Within r2SCAN+rVV10 with HSE06 band edges, In(101) on CdF2(111) is found to have an Ec − EF at the interface of 0.11 eV.

CoS2(100) on top of CoAl2O4(100) was studied in r2SCAN+rVV10, where its shortest interatomic distance across the interface equals 1.90 Å and its interfacial dipole energy equals -0.58 eV.

an IrSi contact on Si(001), with Ge segregation was studied in DFT (r2SCAN), where its interfacial energy σ equals 1.25 J/m^2.

the WSi2(001)/In2O3(100) interface was studied in r2SCAN+rVV10 with HSE06 band edges (remark: this method failed a lab check: a barrier's change between two metals on one substrate), where its Ec − EF at the interface equals -0.34 eV and its EF − Ev at the interface equals 2.95 eV.

Zr5Si3 on InGaP2(110) was studied in r2SCAN with HSE06 band edges (remark: this method failed a lab check: a barrier's change between two contacts on one III–V crystal; this method failed a lab check: a barrier's change between two nitrides or other such compounds on Si or Ge), where its Ec − EF at the interface equals 0.57 eV and its EF − Ev at the interface equals 1.17 eV.

the Zn(10-10)–monolayer MoSe2 interface was studied in r2SCAN+rVV10 with HSE06 band edges (remark: this method failed a lab check: a barrier's change between two contacts, against spectra), where its Ec − EF at the interface equals 0.713 eV and its EF − Ev at the interface equals 1.092 eV.

P42/mnm MoO2(101) on Pm-3m BaMoO3(111) was studied in r2SCAN+rVV10, where its ideal work of separation equals 2.91 J/m^2 and its shortest interatomic distance across the interface equals 1.96 Å.

largely disordered Ba3Ca in contact with HfO2, with 4.5 O/nm² at the interface was studied in DFT (r2SCAN) (remark: a learned potential made the glass), where its metal work function after separation from the dielectric equals 2.704 eV.

Within r2SCAN+rVV10, AlAs(100) covered by GaAs(100), fit 2 is found to have a hole barrier from GaAs into AlAs of 0.55 eV. Measurements on the interface of AlAs with GaAs find a valence band offset of 0.55 eV (GaAs's edge is the higher, approximate, (001) superlattice, photoluminescence).

Gd2BiO2(101) on top of Bi2Ru2O7(111) was studied in r2SCAN+rVV10, where its ideal work of separation equals 1.94 J/m^2, its shortest interatomic distance across the interface equals 2.21 Å and its contact potential equals -3.16 eV.

the Sc0.9Zr0.1O1.55/4H-SiC interface was studied in dielectric-dependent PBE0 (remark: a learned potential made the glass), where its theoretical band gap of the dielectric equals 5.824 eV.

Within r2SCAN with HSE06 band edges, a ScPd contact on F-terminated diamond(001) (remark: this method failed its lab check) is found to have an Ec − EF at the interface of 0.41 eV and an EF − Ev at the interface of 4.89 eV.

Fm-3m CaF2(111) on monolayer HfSe2 was studied in r2SCAN+rVV10 (remark: this method missed its lab check), where its film material's bulk static relative permittivity normal to the interface equals 7.05 and its high-frequency relative permittivity ε∞ of the film's bulk crystal along the interface normal equals 2.20.

Within hybrid DFT (HSE06), Fd-3m Ge(100) on I-42d ZnGeAs2(100), fit 2 (remark: this method missed its lab check) is found to have a hole barrier from Ge into ZnGeAs2 of 0.20 eV and an electron barrier from ZnGeAs2 into Ge of -0.13 eV.

Sn(100) on ZrO2(210) (polar orthorhombic hafnia structure) was studied in r2SCAN+rVV10 (remark: this method failed a lab check: a work of adhesion's change between two substrates), where its ideal work of separation equals 0.72 J/m^2, its work of adhesion (lesser of the work of separation and twice the metal surface energy) equals 0.72 J/m^2 and its contact angle equals 78 °.

Ag(111) on MoC(10−10) was studied in r2SCAN+rVV10, where its ideal work of separation equals 2.34 J/m^2, its work of adhesion (lesser of the work of separation and twice the metal surface energy) equals 2.34 J/m^2, its contact angle equals 27 ° and its interlayer distance at the interface equals 2.03 Å.